Simulation summary

Calculations on Al7CoTa2Ti2 (Imm2) with PBEsol yield a formation energy of -0.32 eV per atom.

With MACE-MPA-0 (machine-learned potential), we obtain for CuSe2Sr (Cmcm) (remark: without LO-TO splitting) a highest zone-center phonon frequency of 262 cm⁻¹.

With HSE06, we obtain for AlBaGa2Zn (I-4m2) a calculated band gap of 0.00 eV.

Calculations on Cs4SSeTe4Tl4 (P-1) (under biaxial strain of -0.75% in the (001) plane) with PET-OMat-S+D3(BJ) (machine-learned potential) yield an energy relative to the unstrained cell of 0.195 meV/atom and a mean in-plane stress, positive in tension of -0.096 GPa.

With r²SCAN+rVV10, we obtain for Ag2CuNi5Ru4 (Cm) (Cm site ordering, fraction of unlike pairs = 22%) (remark: doubtful: it includes the strain energy of another functional's geometry) an energy relative to the Cm order with 44% unlike pairs of -1.303 meV/atom.

Calculations on RuSiZr (Pnma) with r²SCAN yield a formation energy of -0.99 eV per atom.

With PBEsol, we obtain for NiScTi (Pnma) (remark: without LO-TO splitting) a highest zone-center phonon frequency of 275 cm⁻¹.

With r²SCAN, we obtain for Mn3TaZr2 (P4/mmm) (+0.8% [001] uniaxial strain) (remark: doubtful) a spin polarisation near the Fermi level of -35.54 %.

Calculations on Pt5AuP (P4/mmm) with LDA (remark: without LO-TO splitting) yield a highest zone-center phonon frequency of 363 cm⁻¹.

With SevenNet-0 (machine-learned potential), we obtain for B2GaNSb2 (P3m1) a bulk modulus of 73 GPa.

With PBEsol, we obtain for C4Hf2SiZr (P3m1) (P3m1 site ordering, fraction of unlike pairs = 10%) an energy relative to the P3m1 order with 20% unlike pairs of 0.508 meV/atom.

Calculations on As2Bi6SbSn3 (C2/m) with HSE06 (remark: doubtful: it includes the strain energy of another functional's geometry) yield a formation energy of 0.14 eV per atom.

Calculations on Pb2SnTe4Zn (P2/m) with MACE-MPA-0 (machine-learned potential) yield a formation energy of -0.31 eV per atom.

Calculations on Eu2MgZnAl6 (C222) with optB86b-vdW+U yield a density of states within about 0.2 eV of the Fermi level of 0.265 states/eV per atom, a spin polarisation near the Fermi level of -1.62 % and a largest spin moment on one atom of 6.727 μB.

With GAM, we obtain for AlIn (Fdd2) a density of states within about 0.4 eV of the Fermi level of 0.449 states/eV per atom and an energy relative to the Pmma order of -0.421 meV/atom.

With r²SCAN0, we obtain for ClCsO2 (Cmcm) (under biaxial strain of +3% in the (100) plane) a calculated smallest direct gap of 5.410 eV.

Calculations on ordered Ga0.8Al0.2P (I-4m2) (at a pressure of 6 GPa) with HSE06 yield an onset of strong absorption (10 per μm) of 3.820 eV, a reflectance at 589 nm of 26.06 %, a refractive index at 589 nm of 3.086, an extinction coefficient at 589 nm of 0.000 and an extinction coefficient at 193 nm of 3.148.

Calculations on Ca2NiAu3Ga4 (P-4m2) with HISS yield a calculated band gap of 0.00 eV.

With PBEsol, we obtain for Mo8NbW2 (C2/m) (under biaxial strain of -0.8% in the (010) plane) a calculated band gap of 0.00 eV.

With WC, we obtain for Co3Y4Zn (Pmm2) a calculated band gap of 0.00 eV.

Calculations on InGa5Al2P2As6 (Fmm2) with HSE06 yield a calculated smallest direct gap of 1.639 eV.

With MS-PBEl, we obtain for Mg3NbAu4 (P4/mmm) (+1% biaxial strain in the (001) plane) a volume of 17.4 Å³ per atom.

With SCAN+rVV10, we obtain for VPt4Si5 (P3m1) a density of states within about 0.2 eV of the Fermi level of 0.318 states/eV per atom.

With GFN1-xTB (tight binding), we obtain for CGe7 (Pmm2) a lowest optical phonon at the zone centre (negative if imaginary) of -51.53 cm⁻¹.

Calculations on Zr2NbW8 (C2/m) (at 6 GPa) with PBEsol yield a density of states within about 0.4 eV of the Fermi level of 0.602 states/eV per atom.

Calculations on Pd3S (Cmcm) (-2% biaxial strain in the (010) plane) with MACE-MPA-0 (machine-learned potential) yield a volume of 15.7 Å³ per atom.

Calculations on Cr2N4NbW4Zr (I4mm) with r²SCAN yield a lattice constant a of 4.313 Å, a lattice constant c of 15.18 Å, a density of 12.69 g/cm³, a mean distance to the nearest neighbour of 2.118 Å, a shortest distance from Cr to its first shell of neighbours of 1.941 Å and a longest distance from Cr to its first shell of neighbours of 1.983 Å.

With PBEsol, we obtain for AlPt2 (Pmma) (under biaxial strain of +1.5% in the (001) plane) a density of states within about 0.4 eV of the Fermi level of 0.262 states/eV per atom, an energy relative to the unstrained cell of 7.884 meV/atom and a mean in-plane stress, positive in tension of 5.699 GPa.

Calculations on LaMg2O6Ta (R3) with r²SCAN yield a calculated band gap of 4.75 eV.

Calculations on GeHf2 (I4/mcm) (-3% [110] uniaxial strain) with PBEsol yield an energy relative to the unstrained cell of 12.04 meV/atom and a uniaxial stress, positive in tension of -6.951 GPa.

Calculations on IrSb (Fm-3m) with r²SCAN yield a density of 13.21 g/cm³, a mean distance to the nearest neighbour of 2.703 Å, a lattice constant a of 5.405 Å and a shortest distance from Ir to another atom of 2.703 Å.

Calculations on Mg6S2SeTe3 (P31m) with PBEsol (remark: doubtful) yield a hole mass (harmonic mean over directions) of 0.464 m_e.